Calculated properties

AM05 predicts that tetragonal Ag₂FeO₈Ru [I4̄, tetragonal] (remark: doubtful: it includes the strain energy of another functional's geometry) has an E_mix (ref. RuAgO₄ and FeAgO₄, both I41/a) of -3.430 meV atom⁻¹.